DFT results

Compound	Space group	Case	Method	Fraction of the local moment magnitude retained in the spin-disordered state [%]	Pressure change ΔP induced by magnetic disorder [GPa]
double perovskite La2NiMnO6	P21/c	transition: Curie	DFT (r2SCAN)	97	-0.1
NiMnAc2O6	R-3	transition: Curie	DFT (r2SCAN)	97	0.0